Calculated properties

Compound; Symmetry; Method; Thermopower of the undoped material at 300 K assuming DOS-proportional scattering [μV/K]; Thermopower of the undoped material at 600 K assuming DOS-proportional scattering [μV/K]; Thermopower of the undoped material at 900 K assuming DOS-proportional scattering [μV/K]
Ba5BiSbO2; P4/mmm; HSE06+SOC; 47; -67; -112